[r2SCAN] NaGdRu4P4 (space group P4/mmm): largest local moment = 7.05 μB, spontaneous magnetization = 0.00 T, abs((N_↑ − N_↓)/(N_↑ + N_↓)) at E_F = 0.0 %, lowest energy among non-FM spin configurations, referenced to FM = -2 meV per magnetic atom
[r²SCAN+rVV10] cubic CsSnCl3 (space group Pm-3m): formation energy per atom = -1.70 eV per atom
[r²SCAN+U] CrTcF7 (space group Cmmm): volume = 13.1 Å3/atom
[r2SCAN] CrSi (space group P2_13): bulk modulus K = 154 GPa